## [ReO$_{3}$(OH)(H$_{2}$O)]⁰(aq), distorted trigonal bipyramidal, singlet
B3LYP-D4/C-PCM with no outer waters results
shortest bond length from Re to oxo: 1.709 Å
longest bond length from Re to oxo: 1.718 Å
Re–OH distance: 1.892 Å
Re–OH2 bond length: 2.414 Å